Simulation summary

compound	case	method	remark	relative contribution of the named vibration to the band [%]
hydroxylated α-Al2O3(0001), with 15.3 bridging OH per nm²	band of the antisymmetric Al-O stretch of OH bonded to two Al (one mode per cell) at the reacting site after the step Ru(chd)(CO)3 → Ru(chd)(CO)2* + CO (chd = 1,3-cyclohexadiene), 1.4 nm² cell	r2SCAN+rVV10	the product may have lower forms; less sure, as it couples to atoms that were held	48
Q³ α-cristobalite SiO2(101) surface (4.9 SiOH nm⁻²)	band of the torsion of OH bonded to Hf (mixed with the bend of OH bonded to Hf and Si; one mode per cell) at the reacting site after the step O-HfCl2(OH)* + H2O → O-HfCl(OH)2* + HCl (earlier: HfCl4 binds at O-H and loses Cl as HCl, then H2O replaces the grafted group's Cl with OH, releasing HCl), computational cell 1.6 nm² in area	r2SCAN+rVV10	the product may have lower forms; less sure, as it couples to atoms that were held	46